First-principles data

According to TASK, an Al vacancy near the interface of SiO2 on the polar faces of Al0.25Ga0.75N (3.9 Å into the Al0.25Ga0.75N from interface 2, the N face, (000-1), of Al0.25Ga0.75N against SiO2, at a site bonded to 4 N) (remark: one site in one model; one charge is only metastable; the defect moves or rebonds away from this site; not converged with the cell's size; the same calculation in HSE06 missed its lab check) has a thermodynamic charge transition level ε(+4/+3) referenced to the Al$_{0.25}$Ga$_{0.75}$N valence band maximum of -0.52 eV.